Within r2SCAN, tetragonal Ni4Sb in I4/m is found to have a states at the Fermi level of 0.79 per eV per atom. orthorhombic ZnPt2AuO6 in Cmmm was studied in r2SCAN, where its states at the Fermi level equals 0.25 per eV per atom.